Compound  Space group  Theory  Energy relative to the C2/m phase [meV atom⁻¹]
In2S3  R-3c  r2SCAN+rVV10  -15.93